Simulation summary

Within r²SCAN+rVV10, the reaction Ru(dmbd)(CO)3 → RuC9H10O3* (in which its C bonds to the surface's O; Ru(dmbd)(CO)3 = tricarbonyl(2,3-dimethylbutadiene)ruthenium) on clean a-Al$_{2}$O$_{3}$ surface (lateral cell area: 1.11 nm²) (remark: one patch of a glass that a learned potential made) is found to have a q$_{Bader}$ of the reacting Ru atom at the transition state of 0.84 e.